Calculated properties

- orthorhombic ordered Cd0.4Zn0.6S0.4Se0.6 (Imm2), substitutional indium on the zinc site (next to 2 S and 2 Se), 1 in 9: BLYP (remark: doubtful: the moment doesn't fit the electron count, so bands are partly filled on this k-mesh) total spin magnetic moment of the cell 0.833 μ_B, maximum spin magnetic moment on a single atom 0.252 μ_B
- rhombohedral ordered GaP0.125As0.5Sb0.375 (R3m), neutral antimony vacancy defect (site 2 of 3), 48-atom cell: r2SCAN+D3(BJ) (remark: doubtful) total spin magnetic moment of the cell 0.375 μ_B, maximum spin magnetic moment on a single atom 0.050 μ_B
- enargite-type copper thiophosphate, substitutional chromium on the copper site (site 1 of 2), 16.7% Cr: DFT-r2SCAN total spin magnetic moment of the cell 5 μ_B, maximum spin magnetic moment on a single atom 3.827 μ_B
- MgZn7S4Se4 (P1), Cu substituting for Zn (site 2 of 7), 1 in 14: DFT-PBEsol (remark: doubtful) total spin magnetic moment of the cell 0.221 μ_B, maximum spin magnetic moment on a single atom 0.067 μ_B
- rhombohedral ordered Mg0.5Zn0.5S0.75Se0.25 (R3m), substitutional gallium on the zinc site (next to 4 S), 1 in 8: DFT (LDA) (remark: doubtful: the moment doesn't fit the electron count, so bands are partly filled on this k-mesh) total spin magnetic moment of the cell 0.630 μ_B, maximum spin magnetic moment on a single atom 0.260 μ_B
- monoclinic calcium metavanadate (C2/m), substitutional chromium on the vanadium site, 25% Cr: TASK total spin magnetic moment of the cell 1 μ_B, maximum spin magnetic moment on a single atom 1.153 μ_B
- orthorhombic barium metavanadate (C222), substitutional phosphorus on the oxygen site (site 1 of 5), 1 in 18: PBEsol+U total spin magnetic moment of the cell 1 μ_B, maximum spin magnetic moment on a single atom 0.350 μ_B
- Cs2InCrBr6 (Fm-3m), neutral O interstitial, 30-atom cell: DFT-PBEsol (remark: not the ground state) total spin magnetic moment of the cell 11 μ_B